First-principles data

compound, symmetry, case, functional, N(E) within ~0.4 eV of E_F [states/eV per atom]
Ti4ZnGeC2, P-6m2, "F substituting for C, 1 in 8", optPBE-vdW, 0.533
In5AlN4As2, #156, "neutral arsenic vacancy (next to 4 In), 36 atoms per supercell", HSE06, 0.114
Sr4Au3Bi, I4/mmm, -, HSE06, 0.430
ZrTi6Sn4, C2/m, -, HSE06, 0.690